Relaxed structures from a DFT study of these cases:
- solid Ga(C9H15O2)3 (C9H15O2 has SMILES CCCCC(C(C)=O)=C(C)[O-]); molecular crystal, hypothetical packing copied from the Co analogue
- gaseous Ga(C9H15O2)3 (C9H15O2 has SMILES CCCCC(C(C)=O)=C(C)[O-]); hypothetical packing copied from the Co analogue

They can include metastable forms, forms that only their symmetry keeps from distorting, and reference structures, such as a clean host or a free molecule. Many lattices were held, and may come from another functional.

The crystal (Ga(C9H15O2)3), relaxed in rev-vdW-DF2 with the lattice free:
{"group": "P-1", "cell": {"a": 7.815, "b": 11.808, "c": 15.288, "alpha": 82.73, "beta": 77.24, "gamma": 79.53}, "sites": [["C", "2i", 0.0085, 0.8609, 0.7782], ["C", "2i", 0.0195, 0.289, 0.5275], ["C", "2i", 0.0294, 0.507, 0.7951], ["C", "2i", 0.0523, 0.1595, 0.1278], ["C", "2i", 0.0696, 0.6413, 0.5464], ["C", "2i", 0.0721, 0.7705, 0.9297], ["C", "2i", 0.1112, 0.4569, 0.1225], ["C", "2i", 0.1193, 0.1351, 0.768], ["C", "2i", 0.1644, 0.4013, 0.8158], ["C", "2i", 0.1881, 0.842, 0.9622], ["C", "2i", 0.1952, 0.8139, 0.7338], ["C", "2i", 0.2239, 0.2603, 0.4991], ["C", "2i", 0.2245, 0.1114, 0.0836], ["C", "2i", 0.2595, 0.0083, 0.5374], ["C", "2i", 0.2724, 0.6184, 0.5198], ["C", "2i", 0.2759, 0.3487, 0.7302], ["C", "2i", 0.2773, 0.1262, 0.9825], ["C", "2i", 0.2859, 0.1833, 0.422], ["C", "2i", 0.2908, 0.0622, 0.4416], ["C", "2i", 0.3011, 0.7709, 0.0261], ["C", "2i", 0.3158, 0.1313, 0.7609], ["C", "2i", 0.3427, 0.2325, 0.3331], ["C", "2i", 0.3571, 0.6568, 0.2546], ["C", "2i", 0.3688, 0.3578, 0.3153], ["C", "2i", 0.3931, 0.2334, 0.7452], ["C", "2i", 0.4263, 0.7689, 0.2521], ["C", "2i", 0.4444, 0.6787, 0.98], ["Ga", "2i", 0.3394, 0.0208, 0.2523], ["H", "2i", 0.0056, 0.2738, 0.0109], ["H", "2i", 0.014, 0.6623, 0.4121], ["H", "2i", 0.0198, 0.5576, 0.5646], ["H", "2i", 0.0292, 0.6881, 0.6078], ["H", "2i", 0.0369, 0.513, 0.2568], ["H", "2i", 0.0374, 0.7919, 0.4517], ["H", "2i", 0.0383, 0.2187, 0.7834], ["H", "2i", 0.0494, 0.4445, 0.0668], ["H", "2i", 0.0727, 0.0679, 0.82], ["H", "2i", 0.0929, 0.3352, 0.8591], ["H", "2i", 0.0937, 0.1133, 0.7044], ["H", "2i", 0.0996, 0.58, 0.7639], ["H", "2i", 0.1009, 0.9146, 0.997], ["H", "2i", 0.1169, 0.0218, 0.5692], ["H", "2i", 0.1583, 0.7003, 0.8925], ["H", "2i", 0.1704, 0.1149, 0.9499], ["H", "2i", 0.1843, 0.3386, 0.6871], ["H", "2i", 0.1966, 0.3752, 0.138], ["H", "2i", 0.1967, 0.5238, 0.0976], ["H", "2i", 0.1994, 0.8071, 0.6623], ["H", "2i", 0.213, 0.73, 0.0835], ["H", "2i", 0.2235, 0.6762, 0.2394], ["H", "2i", 0.243, 0.4165, 0.3351], ["H", "2i", 0.2471, 0.7297, 0.7654], ["H", "2i", 0.2519, 0.4245, 0.8565], ["H", "2i", 0.2751, 0.8817, 0.9037], ["H", "2i", 0.2775, 0.3422, 0.481], ["H", "2i", 0.2785, 0.2193, 0.5582], ["H", "2i", 0.2846, 0.8745, 0.7385], ["H", "2i", 0.3048, 0.9147, 0.5361], ["H", "2i", 0.3075, 0.2144, 0.9605], ["H", "2i", 0.3178, 0.5624, 0.4639], ["H", "2i", 0.3272, 0.6996, 0.4978], ["H", "2i", 0.331, 0.0428, 0.5799], ["H", "2i", 0.3318, 0.574, 0.5765], ["H", "2i", 0.3484, 0.61, 0.3222], ["H", "2i", 0.3572, 0.4121, 0.6906], ["H", "2i", 0.3634, 0.8299, 0.0552], ["H", "2i", 0.3869, 0.6116, 0.9572], ["H", "2i", 0.3965, 0.064, 0.9591], ["H", "2i", 0.4205, 0.3762, 0.243], ["H", "2i", 0.4442, 0.5988, 0.2063], ["H", "2i", 0.463, 0.3762, 0.3538], ["H", "2i", 0.4681, 0.3664, 0.9744], ["H", "2i", 0.4722, 0.2815, 0.0796], ["O", "2i", 0.082, 0.0758, 0.2767], ["O", "2i", 0.3088, 0.86, 0.2466], ["O", "2i", 0.3266, 0.9874, 0.3828], ["O", "2i", 0.3487, 0.0542, 0.1227], ["O", "2i", 0.3832, 0.1785, 0.2612], ["O", "2i", 0.401, 0.0278, 0.7721]]}

A free molecule (27 C, 1 Ga, 45 H and 6 O atoms), relaxed in rev-vdW-DF2:
79
pbc="F F F"
H 3.946 -0.775 -2.287
H 3.123 0.11 -3.586
H 2.57 -1.536 -3.128
H 0.485 3.536 0.746
H 1.441 3.962 -0.712
H 2.267 3.409 0.755
H 3.44 -1.515 2.502
H 2.794 -1.478 4.175
H 3.349 0.022 3.411
H -1.962 1.273 4.181
H -2.056 -0.4 4.754
H -2.996 0.1 3.311
H -4.62 -0.197 -1.074
H -4.322 -1.022 -2.618
H -3.497 0.531 -2.251
H -0.755 -5.034 0.252
H -2.234 -5.227 -0.748
H -2.371 -4.8 0.968
H 3.486 5.617 -2.57
H 4.773 4.632 -1.836
H 5.112 5.59 -3.289
H 1.163 4.447 3.358
H 2.941 4.426 3.306
H 2.098 4.509 4.869
H -5.396 -4.54 -4.904
H -6.446 -5.825 -4.264
H -4.679 -6.023 -4.238
H 3.555 2.886 -1.043
H 4.119 1.564 -2.04
H -0.068 0.188 5.464
H 1.651 0.061 5.157
H -4.199 -4.021 -0.326
H -4.917 -2.565 -0.974
H 4.81 3.153 -3.885
H 3.6 4.179 -4.659
H 2.016 2.112 2.918
H 2.964 2.172 4.415
H -6.278 -3.943 -2.605
H -5.56 -5.414 -1.944
H 1.939 3.573 -2.857
H 2.462 2.208 -3.835
H 0.877 2.386 5.758
H -0.088 2.437 4.275
H -3.27 -4.587 -2.605
H -3.988 -3.12 -3.259
O 1.124 -0.9 -1.329
O 0.26 1.201 0.269
O 1.358 -1.147 1.413
O -1.3 -0.528 1.753
O -1.662 -0.353 -0.982
O -0.529 -2.655 0.05
C 2.005 -0.044 -1.713
C 1.229 1.829 -0.297
C 1.468 -0.719 2.623
C -0.914 -0.156 2.923
C -2.681 -1.118 -1.173
C -1.667 -3.173 -0.253
C 2.13 1.284 -1.242
C 0.426 -0.137 3.384
C -2.767 -2.483 -0.815
C 2.963 -0.585 -2.75
C 1.361 3.272 0.141
C 2.843 -0.937 3.218
C -2.049 0.227 3.848
C -3.848 -0.419 -1.831
C -1.764 -4.65 0.059
C 4.35 4.969 -2.795
C 2.064 4.061 3.862
C -5.495 -5.294 -4.107
C 3.225 2.169 -1.81
C 0.717 0.471 4.744
C -4.053 -3.24 -1.091
C 3.932 3.793 -3.68
C 2.035 2.535 3.939
C -5.431 -4.643 -2.726
C 2.813 2.934 -3.081
C 0.83 2.009 4.719
C -4.122 -3.893 -2.48
Ga -0.125 -0.74 0.173

A free molecule (27 C, 1 Ga, 45 H and 6 O atoms), relaxed in rev-vdW-DF2:
79
pbc="F F F"
H -2.065 1.577 -4.971
H -1.821 -0.195 -4.863
H -0.448 0.897 -5.217
H -0.858 4.374 -0.978
H 0.838 3.884 -0.831
H -0.303 3.523 0.498
H 2.938 -0.832 -2.239
H 3.839 -1.383 -0.791
H 3.675 0.351 -1.117
H 1.105 0.227 3.664
H 1.334 -1.528 3.592
H -0.323 -0.852 3.625
H -5.693 -1.574 1.034
H -5.017 0.089 0.998
H -4.693 -0.994 2.38
H -1.194 -4.859 -1.275
H -2.887 -5.222 -0.804
H -1.613 -5.215 0.426
H 4.608 2.514 -2.667
H 3.85 1.466 -3.889
H 4.18 3.173 -4.262
H 3.34 4.505 0.313
H 4.081 4.125 1.885
H 2.311 4.133 1.716
H -1.868 -2.37 5.566
H -0.981 -3.535 4.556
H -2.4 -4.066 5.487
H -0.705 3.232 -4.384
H -0.036 4.095 -3.015
H 3.174 -0.61 2.658
H 3.977 -0.3 1.134
H -4.868 -3.39 1.795
H -4.083 -4.71 0.949
H 2.504 3.868 -2.491
H 2.172 2.163 -2.143
H 2.442 2.159 0.156
H 4.208 2.152 0.296
H -3.871 -2.566 4.063
H -2.446 -2.063 3.132
H 1.648 3.581 -4.816
H 1.419 1.85 -4.531
H 4.033 1.647 2.731
H 2.269 1.765 2.642
H -2.07 -4.47 2.47
H -3.563 -4.92 3.307
O -1.518 -0.167 -2.498
O -0.842 1.348 -0.303
O 0.815 -0.81 -1.166
O -0.519 -0.916 1.24
O -2.935 -0.464 -0.021
O -1.378 -2.497 -0.981
C -1.125 0.869 -3.151
C -0.538 2.236 -1.185
C 1.846 -0.601 -0.423
C 0.643 -0.661 1.73
C -3.566 -1.413 0.583
C -2.164 -3.241 -0.283
C -0.558 2.039 -2.587
C 1.822 -0.42 0.981
C -3.184 -2.775 0.583
C -1.378 0.782 -4.64
C -0.193 3.585 -0.591
C 3.154 -0.616 -1.186
C 0.693 -0.701 3.242
C -4.822 -0.951 1.287
C -1.955 -4.723 -0.498
C 3.852 2.484 -3.467
C 3.251 3.867 1.207
C -1.986 -3.234 4.894
C -0.033 3.116 -3.519
C 3.088 -0.031 1.724
C -3.881 -3.77 1.489
C 2.466 2.861 -2.947
C 3.275 2.383 0.844
C -2.882 -2.904 3.701
C 1.394 2.838 -4.037
C 3.167 1.472 2.066
C -3.069 -4.095 2.761
Ga -1.08 -0.587 -0.637
